We ran PBEsol on HSE06 bands + SOC on B3 zinc oxide (+2.4% uniaxial strain along [110]) and found that its directionally averaged electron mobility at 300 K is 315.0 cm2/V·s, its electron mobility parallel to the applied stress at 300 K is 327.3 cm2/V·s and its mean transverse electron mobility (⊥ to the loading axis, 300 K) is 308.9 cm2/V·s. Measurements on unstrained ZnO (adamantine, P63mc) find an electron mobility of 200 cm²/(V s) (300 K, Hall mobility).